* ordered In0.375Ga0.625P (P3m1): HSE06 theoretical band gap 1.50 eV
* Cu5Mg (P-62m): PBEsol elastic constant C33 244.8 GPa, elastic constant C44 42.02 GPa, Drude plasma energy (mean over directions) 7.977 eV, Drude plasma energy (in the basal plane) 7.468 eV, Drude plasma energy (along c) 8.907 eV, resistivity times mean free path, ρλ (mean over directions) 7.881 10⁻¹⁶ Ω m²
* ordered Sn0.5Ge0.5 (Imm2), sheared by +1.12% between the [010] and [100] axes: PBEsol energy relative to the unstrained cell 0.266 meV/atom, shear stress 0.266 GPa
* BiMoN3 (Cmcm), ε_biax = -3% in the (001) plane, all other strains zero: HSE06 theoretical smallest direct gap 1.935 eV, energy relative to the unstrained cell 22.42 meV/atom, mean in-plane stress, positive in tension -9.380 GPa
* Pt2Se6Sn (C2/m): LMBJ (remark: doubtful) electron effective mass 0.52 electron masses
* Br6In3K2Tl (C2): PBEsol (remark: doubtful) hole mass (harmonic mean over directions) 0.604 m_e
* NbTa5 (Cmmm): PBEsol (remark: without LO-TO splitting) highest zone-center phonon 190 cm⁻¹
* Ge2STe (Cm), +0.5% biaxial strain in the (100) plane: B3PW91 theoretical smallest direct gap 1.308 eV
* BeHg3Se2Te2 (Pmm2): PET-OMat-S+D3(BJ) (machine-learned potential) (remark: without LO-TO splitting) highest zone-center phonon 434 cm⁻¹
* Nb4ScTa3 (P4/mmm): r2SCAN formation energy 0.09 eV per atom
* AgCl6Ta (R-3), external pressure of 1.5 GPa: LAK volume 24.1 Å³ per atom
* K3Na4RbS4 (I4mm): PBEsol static dielectric constant 9.1
* potassium tetrathiophosphate (I-43m): PBEsol formation energy -0.99 eV per atom
* F6LiNaZr (P312): HSE12 (remark: doubtful: it includes the strain energy of another functional's geometry) energy of mixing from Na2ZrF6 and Li2ZrF6 in the P-31m structure 14.72 meV/atom
* AsBaCaIn2P (C2/m): PBEsol (remark: without LO-TO splitting) highest zone-center phonon 283 cm⁻¹
* KS3Sn (P-1), under biaxial strain of -4.5% in the (001) plane: WC volume 26.1 Å³ per atom